Computed values

| compound | space group | system | theory | remark | work function Φ [eV] |
|---|---|---|---|---|---|
| Fe3 Ga1 Ta2 (10-10) surface | P63/mmc | film 4.2 angstroms in thickness | r²SCAN | - | 4.19 |
| Ni3 V1 | - | (10-10) thin film, thickness ≈ 8 Å | HSE06 | - | 4.83 |
| ZrNiBi | F-43m | (110) surface, 6.6 Å film | r²SCAN | - | 3.99 |
| Ir1 Rh4 (10-11) surface | R-3m | film 9.3 angstroms in thickness | HSE06 | - | 4.90 |
| Rh8 Sn1 (001) surface | I4/mmm | film 5.8 angstroms in thickness | HSE06 | - | 4.91 |
| Au3 Cu2 Zn3 (10-10) surface | P-62m | film 6.0 angstroms in thickness | r²SCAN | - | 4.54 |
| Co4 Ga3 Ta1 (100) surface | I4/mmm | film 10.2 angstroms in thickness | HSE06 | doubtful | 4.51 |
| Hf2Pt3 | I4/mmm | (001) surface, 21.8 Å film | r²SCAN+D3(BJ) | - | 5.15 |
| Sc2As | P4/nmm | (001) surface, 22.3 Å film | vdW-DF-cx | - | 2.80 |
| Co1 Cu2 Sc3 (010) surface | Cmmm | film 13.4 angstroms in thickness | r²SCAN | - | 3.59 |
| Ge1 Rh1 Te3 | - | V(Rh)^0 defect in a sheet, simulation box of 30 atoms | r²SCAN+D3(BJ)-ATM | doubtful: a missing or small moment may come from starting with too little spin, or none | 5.13 |
| Hf5 Te4 (101) surface | I4/m | film 14.1 angstroms in thickness | HSEsol | - | 3.73 |